First-principles data

When cubic intermetallic ScIr2Ga (space group Fm-3m) ((110) biaxial strain, ε_∥ = +2%, ε_⊥ = 0) is calculated with DFT-r2SCAN (remark: without LO-TO splitting), the highest-frequency Γ mode without LO–TO splitting is 277 cm⁻¹.